DFT results

PBE+U run on cubic Mn₃SbF₁₂ (space group Im-3m, cubic) finished: lattice parameter along the a axis = 8.142 angstrom
DFT-r2SCAN run on cubic VTa₃C₄ (space group Pm-3m, cubic) finished: formation enthalpy = -0.67 eV per atom
optB88-vdW run on trigonal SnBrI (space group P3m1, trigonal) finished: B0 = 16 GPa
PW91 run on MgCu3O4 (space group P3m1) finished: density of electronic states g(E) within roughly 0.2 eV on either side of the Fermi level = 0.935 states/eV per atom
DFT-PBE run on PtNi3Si2 (space group P-3m1) finished: formation enthalpy = -0.51 eV per atom
SCAN run on cooperite (PtS) finished: computed Eg = 0.84 eV [observed: optical gap = 0.8 eV (298 K)]
DFT-r2SCAN run on rhombohedral FeBiO₃ (space group R3c, rhombohedral), moments aligned ferromagnetically finished: net spin moment = 0.94 μ_B/atom [observed: FeBiO3 (perovskite): saturation moment per atom = 0.01 μB (in a saturating field, 5 K, weak ferromagnetism of canted antiferromagnet, epitaxial film, SQUID magnetometry)]
TPSS run on MnFePtNi (space group Pmmm), +3% uniaxial strain along [100] finished: net spin moment = 1.80 μ_B/atom